DFT results

PBE+D3(BJ) predicts that Zn2Sc2S5 (No. 164) has a lowest Γ-point phonon frequency excluding acoustic modes (imaginary reported as negative) of 48.61 cm⁻¹.

PBEsol predicts that GaAl2P3 (No. 44) (on the lattice of GaAl2As3) has a lowest Γ-point phonon frequency excluding acoustic modes (imaginary reported as negative) of 116.8 cm⁻¹ and a relative permittivity εr (electronic contribution, averaged over directions) of 9.642.

PBE gives ordered Sn0.5Ge0.5Se2 (No. 82) (+1.5% biaxial strain in the (001) plane, other dimensions held) a lowest Γ-point phonon frequency excluding acoustic modes (imaginary reported as negative) of 40.18 cm⁻¹, a relative permittivity εr (electronic contribution, averaged over directions) of 6.737 and a n∞ (orientational average) of 2.595.

PBE gives In2Ga2SeTe3 (Fmm2) (+1.2% biaxial strain in the (001) plane) a lowest Γ-point phonon frequency excluding acoustic modes (imaginary reported as negative) of -51.89 cm⁻¹.